First-principles data

A surface Rh atom (bonded to 9 Rh, and to N of the adsorbate; 0.2 Å above the adsorbate-free surface's top heavy atom) beside intact adsorbed N2 on bare Rh(111) (coverage 1.01 per nm²) was studied in r2SCAN+rVV10, where its shortest bond length Rh-Rh equals 2.71 Å, its longest bond length Rh-Rh equals 2.77 Å and its bond length Rh-N (to the adsorbate) equals 1.92 Å.